Simulation summary

N12 predicts that a neutral Te vacancy defect (Vac_Te) in Ge₆SSe₄Te in P3m1 (48-atom supercell, referenced to the pure elements) (remark: doubtful: it includes the strain energy of another functional's geometry) has a formation energy E_f of 1.57 eV.
r2SCAN meta-GGA predicts that neutral Al on the Sb site (Al_Sb) in ordered In₀.₇₅Al₀.₂₅P₀.₇₅Sb₀.₂₅ in Pm (32-atom supercell, referenced to the pure elements) has a formation energy E_f of 1.72 eV.
r2SCAN meta-GGA predicts that a neutral F vacancy defect (Vac_F) (site 1 of 3) in KFeAgF₆ in C2 (27-atom supercell, referenced to the pure elements) has a formation energy E_f of 2.29 eV.
r2SCAN meta-GGA predicts that a neutral Sb vacancy (site 2 of 7) in InGa6Sb7 in P1 (28-atom cell, from the pure elements) has a formation energy E_f of 2.60 eV.
DFT (PBEsol) predicts that a neutral La-on-Al antisite (site 2 of 5) in La2AgAl7 in P-4m2 (40-atom cell, from the pure elements) has a formation energy E_f of 2.17 eV.
DFT (PBEsol) predicts that a neutral N vacancy defect (Vac_N) (site 2 of 2) in In₆N₂P₃Sb in Pm (24-atom supercell, referenced to the pure elements) has a formation energy E_f of 0.65 eV.
r2SCAN meta-GGA predicts that a neutral Ga vacancy defect (Vac_Ga) (site 5 of 5) in In₂Ga₅As₅Sb₂ in Cm (42-atom supercell, referenced to the pure elements) (remark: doubtful) has a formation energy E_f of 2.13 eV.
SevenNet-l3i5 (machine-learned potential) predicts that a neutral La vacancy defect (Vac_La) in LaZrTaN₃ in P2₁/m (24-atom supercell, referenced to the pure elements) has a formation energy E_f of 2.70 eV.
optB86b-vdW predicts that neutral Sc on the La site (Sc_La) in Mg₆LaSc in P4/mmm (32-atom supercell, referenced to the pure elements) (remark: doubtful: it includes the strain energy of another functional's geometry) has a formation energy E_f of 0.47 eV.
DFT (PBEsol) gives a neutral La interstitial (Laᵢ) in CaLa₂Zn in P4/mmm (32-atom supercell, referenced to the pure elements) (remark: doubtful) a formation energy E_f of 1.53 eV.
PET-MAD-S 1.6 (machine-learned potential) predicts that a neutral Ge-on-Ca antisite in Ca2Cu4ZnGe3 in P-4m2 (30-atom cell, from the pure elements) has a formation energy E_f of 3.40 eV.
r2SCAN meta-GGA predicts that a neutral Ba vacancy defect (Vac_Ba) in Ba₂Au in I4/mmm (27-atom supercell, Ba-rich conditions) has a formation energy E_f of 1.08 eV.
PET-MAD-S 1.6 (machine-learned potential) predicts that a neutral Te vacancy defect (Vac_Te) in Fr₂ZnTe₂ in C2/c (30-atom supercell, referenced to the pure elements) has a formation energy E_f of 3.16 eV.
r²SCAN+SOC predicts that a neutral Br vacancy defect (Vac_Br) (4-fold site) in Na₂CdBr₄ in Cmmm (28-atom supercell, referenced to the pure elements) (remark: doubtful: it includes the strain energy of another functional's geometry) has a formation energy E_f of 3.76 eV.
OFR2 predicts that a neutral In vacancy (site 1 of 2) in In4Al3Sb7 in Imm2 (28-atom cell, from the pure elements) (remark: doubtful: it includes the strain energy of another functional's geometry) has a formation energy E_f of 2.92 eV.
DFT (PBEsol) gives a neutral C vacancy (next to 2 Al, 1 Ti and 3 V) in TiAlV2C4 in P-1 (32-atom cell, from the pure elements) a formation energy E_f of -0.45 eV.
DFT (PBEsol) predicts that a neutral Zn vacancy defect (Vac_Zn) in BaCaZnIn in F-43m (32-atom supercell, referenced to the pure elements) has a formation energy E_f of 0.49 eV.
r2SCAN meta-GGA predicts that a neutral Sn interstitial (Snᵢ) in Hf₅Sn₃ in P6₃/mcm (32-atom supercell, Hf-rich conditions) (remark: doubtful) has a formation energy E_f of 0.99 eV.
SOGGA gives a neutral O vacancy defect (Vac_O) (next to 1 Cu and 1 La) in BaLaCuO₄ in I4mm (35-atom supercell, referenced to the pure elements) (remark: doubtful: it includes the strain energy of another functional's geometry) a formation energy E_f of 1.87 eV.
r2SCAN meta-GGA gives a neutral Zn vacancy (site 5 of 5) in Ca2PdZn7 in P-4m2 (30-atom cell, from the pure elements) (remark: doubtful) a formation energy E_f of 0.83 eV.
optB88-vdW predicts that neutral Fe on the Pt site (Fe_Pt) in Fe₂Pt in Fd-3m (24-atom supercell, Pt-rich conditions) (remark: doubtful: it includes the strain energy of another functional's geometry) has a formation energy E_f of 0.98 eV.
MS-PBEl gives neutral Te on the B site (Te_B) in Hf₂BTe in R-3m (28-atom supercell, referenced to the pure elements) (remark: doubtful: it includes the strain energy of another functional's geometry) a formation energy E_f of 0.79 eV.
DFT (PBEsol) predicts that a neutral Zr interstitial (Zrᵢ) in ZrPt₂Si₂ in P4/nmm (40-atom supercell, referenced to the pure elements) has a formation energy E_f of 3.47 eV.
TM predicts that a neutral Al vacancy defect (Vac_Al) in FeAlSi in I4mm (27-atom supercell, referenced to the pure elements) (remark: doubtful: it includes the strain energy of another functional's geometry) has a formation energy E_f of 1.15 eV.
r2SCAN meta-GGA gives a neutral Ba vacancy defect (Vac_Ba) in BaHg₂ in Imma (24-atom supercell, Ba-rich conditions) a formation energy E_f of 2.41 eV.
r²SCAN-L predicts that a neutral Pt-on-Pd antisite in MnPt4PdAs in P4/mmm (28-atom cell, from the pure elements) (remark: doubtful: it includes the strain energy of another functional's geometry) has a formation energy E_f of 0.01 eV.
DFT (PBEsol) predicts that a neutral Sn vacancy defect (Vac_Sn) in SnGe₁₄C in P3m1 (64-atom supercell, referenced to the pure elements) (remark: doubtful) has a formation energy E_f of 0.96 eV.
AM05 predicts that neutral P on the Ga site (P_Ga) (site 2 of 2) in ordered In₀.₃₇₅Ga₀.₃₇₅Al₀.₂₅P in P-4 (32-atom supercell, referenced to the pure elements) (remark: doubtful: it includes the strain energy of another functional's geometry) has a formation energy E_f of 2.43 eV.
DFT (PBEsol) predicts that the neutral C interstitial (Cᵢ) in TaRhP in P31m (27-atom supercell, referenced to the pure elements) has a formation energy E_f of 1.90 eV.
HSE06 hybrid DFT gives neutral In on the Pd site (In_Pd) (site 3 of 5) in ZrPd₁₄In in P4/mmm (32-atom supercell, referenced to the pure elements) (remark: doubtful: it includes the strain energy of another functional's geometry) a formation energy E_f of -2.31 eV.
HSE06 hybrid DFT gives a neutral Pd-on-Bi antisite in CaPd3Bi in Imma (30-atom cell, from the pure elements) (remark: doubtful: it includes the strain energy of another functional's geometry) a formation energy E_f of 0.84 eV.
DFT (PBEsol) predicts that neutral Mg on the In site (Mg_In) (site 1 of 2) in MgIn₂GeO₆ in R3 (40-atom supercell, referenced to the pure elements) has a formation energy E_f of -0.24 eV.